First-principles data

A Ga atom (neighbours O at 1.82, 1.86 and 1.91 Å; nearest metal Zn at 2.87 Å; 2.62 Å from the defect) with the most spin in its sphere at an O vacancy holding one H (charge 0; as H on metal; the missing O was bonded to 1 In, 1 Ga and 2 Zn; nearest metals Ga at 1.8 Å, Zn at 2.1 Å, In at 2.4 Å, Zn at 2.6 Å and Ga at 2.6 Å) in a-InGaZnO$_4$ model prepared by cooling at 270 K/ps was studied in HSE06 on r2SCAN geometries (remark: not checked against measurements; a learned potential made the glass; this method's Ga and In couplings were 30 to 70% too small in two measured radicals; the isotropic part lacks core polarization; this form is never the stable one in HSE06), where its isotropic hyperfine coupling a$_{iso}$ of gallium-69 equals 1123 MHz, its ⁶⁹Ga principal hyperfine coupling (smallest in magnitude) equals 1062 MHz, its intermediate-magnitude principal component of the gallium-69 hyperfine interaction equals 1064 MHz and its ⁶⁹Ga hyperfine tensor eigenvalue of greatest magnitude equals 1245 MHz.

Within r²SCAN, a Ga atom (neighbours O at 1.89, 1.90, 1.91, 1.95 and 1.99 Å; nearest metal Ga at 2.85 Å; 4.05 Å from the defect) at an O vacancy (charge +1; the missing O was bonded to 3 Ga; nearest metals Ga at 1.7 Å, Ga at 1.7 Å, Ga at 2.5 Å, Ga at 3.1 Å and Ga at 3.1 Å) in amorphous Ga$_2$O$_3$ (a-Ga$_2$O$_3$) (remark: not checked against measurements; a learned potential made the glass; this method's Ga and In couplings were 30 to 70% too small in two measured radicals; the isotropic part lacks core polarization; this form is never the stable one in HSE06) is found to have an isotropic hyperfine coupling a$_{iso}$ of gallium-69 of 55.1 MHz, a ⁶⁹Ga principal hyperfine coupling (smallest in magnitude) of 53.1 MHz, an intermediate-magnitude principal component of the gallium-69 hyperfine interaction of 53.4 MHz and a ⁶⁹Ga hyperfine tensor eigenvalue of greatest magnitude of 58.8 MHz.

A Ga atom (neighbours O at 1.79, 1.82, 1.89 and 1.90 Å; nearest metal Ga at 2.89 Å; 4.72 Å from the defect) at an O vacancy (charge +1; the missing O was bonded to 3 Ga; nearest metals Ga at 1.6 Å, Ga at 2.7 Å, Ga at 2.8 Å, Ga at 3.1 Å and Ga at 3.4 Å) in amorphous ternary oxide containing gallium and zinc in a mole ratio of 5 to 1 was studied in r²SCAN (remark: not checked against measurements; a learned potential made the glass; this method's Ga and In couplings were 30 to 70% too small in two measured radicals; the isotropic part lacks core polarization; this form is never the stable one in HSE06), where its isotropic hyperfine coupling a$_{iso}$ of gallium-69 equals 23.2 MHz, its ⁶⁹Ga principal hyperfine coupling (smallest in magnitude) equals 22.4 MHz, its intermediate-magnitude principal component of the gallium-69 hyperfine interaction equals 22.7 MHz and its ⁶⁹Ga hyperfine tensor eigenvalue of greatest magnitude equals 24.5 MHz.

Within HSE06 on r2SCAN geometries, a Ga atom (neighbours O at 1.86, 1.86, 1.86 and 2.15 Å; nearest metal Ga at 2.88 Å; 1.82 Å from the defect) at an O vacancy (charge +1; the missing O was bonded to 2 In and 2 Ga; nearest metals Ga at 1.8 Å, Ga at 1.9 Å, In at 2.6 Å, In at 2.9 Å and Ga at 3.4 Å) in amorphous In-Ga oxide (In:Ga = 2:1) (remark: not checked against measurements; a learned potential made the glass; this method's Ga and In couplings were 30 to 70% too small in two measured radicals; the isotropic part lacks core polarization; this form is never the stable one in HSE06) is found to have an isotropic hyperfine coupling a$_{iso}$ of gallium-69 of 327 MHz, a ⁶⁹Ga principal hyperfine coupling (smallest in magnitude) of 298 MHz, an intermediate-magnitude principal component of the gallium-69 hyperfine interaction of 299 MHz and a ⁶⁹Ga hyperfine tensor eigenvalue of greatest magnitude of 383 MHz.

A Ga atom (neighbours O at 1.84, 1.85, 1.86 and 1.89 Å; nearest metal Ga at 3.28 Å; 3.02 Å from the defect) at interstitial H (charge 0; as unbonded H; nearest metals Ga at 2.2 Å, Ga at 2.9 Å, Ga at 3.0 Å, Ga at 3.1 Å and Ga at 3.1 Å) in amorphous In-Ga oxide (In:Ga = 1:5) was studied in r²SCAN (remark: a learned potential made the glass; this method's Ga and In couplings were 30 to 70% too small in two measured radicals; the isotropic part lacks core polarization; this form is never the stable one in HSE06), where its isotropic hyperfine coupling a$_{iso}$ of gallium-69 equals -12.0 MHz, its ⁶⁹Ga principal hyperfine coupling (smallest in magnitude) equals -11.4 MHz, its intermediate-magnitude principal component of the gallium-69 hyperfine interaction equals -12.2 MHz and its ⁶⁹Ga hyperfine tensor eigenvalue of greatest magnitude equals -12.2 MHz.

A Ga atom (neighbours O at 1.82, 1.88 and 1.90 Å; nearest metal Zn at 2.90 Å; 1.72 Å from the defect) with the most spin in its sphere at an O vacancy (charge +1; the missing O was bonded to 2 Ga and 1 Zn; nearest metals Ga at 1.7 Å, Ga at 1.7 Å, Zn at 2.0 Å, Zn at 3.1 Å and Zn at 3.5 Å) in amorphous In-Ga-Zn oxide (In:Ga:Zn = 1:3:6) was studied in r²SCAN (remark: not checked against measurements; a learned potential made the glass; this method's Ga and In couplings were 30 to 70% too small in two measured radicals; the isotropic part lacks core polarization; this form is never the stable one in HSE06), where its isotropic hyperfine coupling a$_{iso}$ of gallium-69 equals 2631 MHz, its ⁶⁹Ga principal hyperfine coupling (smallest in magnitude) equals 2552 MHz, its intermediate-magnitude principal component of the gallium-69 hyperfine interaction equals 2554 MHz and its ⁶⁹Ga hyperfine tensor eigenvalue of greatest magnitude equals 2785 MHz.

A Ga atom (neighbours O at 1.84, 1.85, 1.87 and 1.89 Å; nearest metal Ga at 3.02 Å; 4.6 Å from the defect) at an O vacancy (charge +1; the missing O was bonded to 1 Ga and 2 Zn; nearest metals Ga at 1.6 Å, Zn at 1.9 Å, Zn at 1.9 Å, Zn at 3.4 Å and Zn at 3.5 Å) in amorphous Ga-Zn oxide (Ga:Zn = 1:1) was studied in HSE06 on r2SCAN geometries (remark: not checked against measurements; a learned potential made the glass; this method's Ga and In couplings were 30 to 70% too small in two measured radicals; the isotropic part lacks core polarization; this form is never the stable one in HSE06), where its isotropic hyperfine coupling a$_{iso}$ of gallium-69 equals 70.0 MHz, its ⁶⁹Ga principal hyperfine coupling (smallest in magnitude) equals 67.6 MHz, its intermediate-magnitude principal component of the gallium-69 hyperfine interaction equals 67.9 MHz and its ⁶⁹Ga hyperfine tensor eigenvalue of greatest magnitude equals 74.6 MHz.

Within r²SCAN, a Ga atom (neighbours O at 1.83, 1.83 and 1.88 Å; H at 1.56 Å; nearest metal Zn at 2.88 Å; 1.56 Å from the defect) at an O vacancy holding one H (charge 0; as H on metal; the missing O was bonded to 2 Ga and 1 Zn; nearest metals Ga at 1.7 Å, Zn at 1.9 Å, Ga at 1.9 Å, Ga at 2.9 Å and Zn at 3.5 Å) in amorphous indium gallium zinc oxide with an atomic ratio of In:Ga:Zn = 1:3:2 (remark: not checked against measurements; a learned potential made the glass; this method's Ga and In couplings were 30 to 70% too small in two measured radicals; the isotropic part lacks core polarization; this form is never the stable one in HSE06) is found to have an isotropic hyperfine coupling a$_{iso}$ of gallium-69 of 497 MHz, a ⁶⁹Ga principal hyperfine coupling (smallest in magnitude) of 477 MHz, an intermediate-magnitude principal component of the gallium-69 hyperfine interaction of 479 MHz and a ⁶⁹Ga hyperfine tensor eigenvalue of greatest magnitude of 536 MHz.

Within HSE06 on r2SCAN geometries, a Ga atom (neighbours O at 1.82, 1.84 and 1.88 Å; nearest metal Ga at 2.80 Å; 1.48 Å from the defect) at an O vacancy (charge +1; the missing O was bonded to 3 Ga; nearest metals Ga at 1.5 Å, Ga at 2.0 Å, Ga at 2.9 Å, Zn at 3.4 Å and Ga at 3.5 Å) in amorphous Ga-Zn oxide (Ga:Zn = 2:1) (remark: not checked against measurements; a learned potential made the glass; this method's Ga and In couplings were 30 to 70% too small in two measured radicals; the isotropic part lacks core polarization; this form is never the stable one in HSE06) is found to have an isotropic hyperfine coupling a$_{iso}$ of gallium-69 of 960 MHz, a ⁶⁹Ga principal hyperfine coupling (smallest in magnitude) of 899 MHz, an intermediate-magnitude principal component of the gallium-69 hyperfine interaction of 904 MHz and a ⁶⁹Ga hyperfine tensor eigenvalue of greatest magnitude of 1077 MHz.

Within r²SCAN, a Ga atom (neighbours O at 1.83, 1.86, 1.88 and 1.90 Å; nearest metal Zn at 2.84 Å; 4.01 Å from the defect) at an O vacancy (charge +1; the missing O was bonded to 3 Ga; nearest metals Ga at 1.6 Å, Ga at 1.8 Å, Ga at 2.4 Å, Ga at 3.6 Å and Ga at 3.7 Å) in amorphous indium gallium zinc oxide with an atomic ratio of In:Ga:Zn = 1:4:1 (remark: not checked against measurements; a learned potential made the glass; this method's Ga and In couplings were 30 to 70% too small in two measured radicals; the isotropic part lacks core polarization; this form is never the stable one in HSE06) is found to have an isotropic hyperfine coupling a$_{iso}$ of gallium-69 of 64.1 MHz, a ⁶⁹Ga principal hyperfine coupling (smallest in magnitude) of 59.5 MHz, an intermediate-magnitude principal component of the gallium-69 hyperfine interaction of 60.1 MHz and a ⁶⁹Ga hyperfine tensor eigenvalue of greatest magnitude of 72.7 MHz.